Calculated properties

SiMe3Cl adsorbed on Si(111), with one Cl on each top Si atom, coverage 0.87 per nm², intact
functional: r2SCAN+rVV10
minimum nonbonded H(ads)···Cl(surf) distance: 2.90 angstrom